Simulation summary

hafnium(III) nitride (Fm-3m), under uniaxial tension along [111], all other stress components relaxed | r2SCAN (remark: not checked against measurements; in r2SCAN an instability sets in before the peak) | engineering tensile strain at peak stress: 42.5 %